rutile titanium dioxide [P4$_{2}$/mnm, No. 136], Cu dopant on a Ti site by DD-RSH-CAM (remark: less sure for a partly filled d or f shell; this method missed its lab check) → charge-state transition level (-/2-) referenced to the VBM 1.01 eV, charge-state transition level (-/2-) under the CBM 3.06 eV
Ge interstitial in hydrogenated amorphous silicon carbonitride (a-SiCN:H, 39 at.% H), mean over the most stable site of each cell by r²SCAN (remark: not checked against measurements; the glass is a bond-switching model) → charge-state transition level (2+/0) referenced to the VBM 0.66 eV
monoclinic ordered Hf$_{0.5}$Zr$_{0.5}$O$_{2}$ [P2$_{1}$, No. 4], P interstitial, ordered phase of the alloy by DD-RSH-CAM (remark: a lower state may be missing; the guest may have taken a host atom's site; this method missed its lab check) → charge-state transition level (-/3-) referenced to the VBM 4.74 eV, charge-state transition level (-/3-) under the CBM 2.01 eV
Ru interstitial in a-TiO$_{2}$, mean over the most stable site of each cell by PBEsol on r²SCAN geometries (remark: not checked against measurements; a learned potential made the glass; a charge between them is left out, as it didn't stay on the guest) → charge-state transition level (2+/0) referenced to the VBM 2.23 eV
vacancy of W in free-standing monolayer WSe2 (2H) under 2% biaxial compression by rev-vdW-DF2 (remark: such values missed their lab check) → charge-state transition level (-/2-) referenced to the VBM 1.79 eV, charge-state transition level (-/2-) under the CBM -0.25 eV, (-1/-2) charge transition level relative to the vacuum level -3.44 eV
an adatom of Ti on free-standing monolayer 1T-PtS2 by r²SCAN+rVV10 (remark: the same atoms are lower as another defect; such values missed their lab check) → charge-state transition level (2+/0) referenced to the VBM -0.04 eV, charge-state transition level (2+/0) under the CBM 2.10 eV, (+2/0) charge transition level relative to the vacuum level -6.72 eV
sapphire (aluminum oxide), Br dopant on an O site, net magnetization 2 μB (q = +3), 1 μB (q = +2) by r²SCAN (remark: one charge is never the lowest (negative U); the spin is unsure; one charge would lose its carrier to a band; this method missed its lab check) → charge-state transition level (3+/2+) referenced to the VBM -0.03 eV, charge-state transition level (3+/2+) under the CBM 7.18 eV
intralayer Se interstitial in free-standing monolayer InSe by dielectric-dependent range-separated hybrid r²SCAN (remark: such values missed their lab check) → charge-state transition level (+/0) referenced to the VBM 0.43 eV, charge-state transition level (+/0) under the CBM 2.75 eV, (+1/0) charge transition level relative to the vacuum level -6.52 eV
monoclinic BiSbTe$_{3}$ [P2/m, No. 10], Hf dopant on a Bi site, ordered phase of the alloy by r²SCAN+rVV10 with HSE06 band edges + a hydrogenic model with r²SCAN's band mass (remark: an unsure finite-size correction; spin-orbit coupling matters here, and is left out; less sure for a partly filled d or f shell; this method missed its lab check) → charge-state transition level (+/0) referenced to the VBM 0.60 eV, charge-state transition level (+/0) under the CBM 0.00 eV
zinc-blende Si$_{0.5}$Ge$_{0.5}$, Si vacancy, ordered phase of the alloy, minimum-energy defect configuration at each q by r²SCAN (remark: the spin is unsure; not checked against measurements) → charge-state transition level (+/0) referenced to the VBM 0.00 eV, pressure dependence of the (+1/0) level above E$_{V}$, d(E$_{T}$ − E$_{V}$)/dP -49 meV/GPa, pressure coefficient of the depth of the (+1/0) charge transition level below the conduction band edge 31 meV/GPa
an adatom of O on free-standing monolayer WSi2N4 by r²SCAN+rVV10 (remark: an unsure charge correction; such values missed their lab check) → charge-state transition level (-/2-) referenced to the VBM 1.44 eV, charge-state transition level (-/2-) under the CBM 0.80 eV, (-1/-2) charge transition level relative to the vacuum level -3.78 eV
vacancy–adatom pair (V_Mo with an adjacent H adatom) in isolated single-layer 2H-MoS$_{2}$ by HSE (remark: such values missed their lab check) → charge-state transition level (-/2-) referenced to the VBM 2.31 eV, charge-state transition level (-/2-) under the CBM -0.09 eV, (-1/-2) charge transition level relative to the vacuum level -4.07 eV
alpha-quartz germania [P3$_{1}$21, No. 152], Sn dopant on a Ge site by DD-RSH-CAM (remark: the carriers may be the host's own; a charge may not be stable; the host's gap may be too wide) → charge-state transition level (2+/+) referenced to the VBM 0.93 eV, charge-state transition level (2+/+) under the CBM 7.74 eV
alpha-silicon nitride, B interstitial by r²SCAN with HSE06 band edges (remark: a lower state may be missing; the guest may have taken a host atom's site; the host's gap may be too narrow) → charge-state transition level (2+/+) referenced to the VBM 2.26 eV, charge-state transition level (2+/+) under the CBM 3.87 eV, charge-state transition level (+/-) referenced to the VBM 3.74 eV, charge-state transition level (+/-) under the CBM 2.39 eV
interstitial O in amorphous In-Ga-Zn-O with an In:Ga:Zn atomic ratio of 4:1:1, at a site where it rests at charge 0 as a peroxide ion, with O bonded to Zn at 2.08 Å, In at 2.16 Å, and O bonded to In at 2.18 Å, In at 2.31 Å, Zn at 2.36 Å by r²SCAN (remark: a learned potential made the glass; not checked against measurements, and a related check on crystals missed; one site in one model) → charge-state transition level (0/2-) referenced to the VBM 0.77 eV
H_P substitutional impurity in free-standing 2D black phosphorus (phosphorene) by r²SCAN+rVV10 (remark: the carrier is lower when delocalised; such values missed their lab check) → charge-state transition level (0/-) referenced to the VBM 1.43 eV, charge-state transition level (0/-) under the CBM -0.40 eV, (0/-1) charge transition level relative to the vacuum level -3.77 eV